Compound, Symmetry, Case, Method, Distance between Si and its nearest neighbor Hf in the -2 charge state [Å], "Si displacement from the ideal lattice site, charge state -2 [Å]"
HfO2, Pca21, "Si on O's site, on the 4a site with 3 Hf + 1 O neighbours at a mean 2.21 Å", DD-RSH-CAM, 2.41, 0.79